low-cristobalite SiO2(101) (single-silanol coverage: 4.9 nm⁻²), band of the O-H stretch of OH bonded to Hf (the 3rd highest in wavenumber of 3 such; one mode per cell) at the reacting site before the step Hf-O-H* + SiMe3(NMe2) → Hf-O-SiMe3* + HNMe2 (earlier: HfCl4 binds at O-H and loses Cl as HCl, then H2O replaces the grafted group's Cl with OH, releasing HCl (three times)), A_cell = 1.6 nm²
functional: DFT-PBEsol
remark: not checked against measurements
infrared intensity I_⊥ (per cell, field perpendicular to the surface plane): 25 km/mol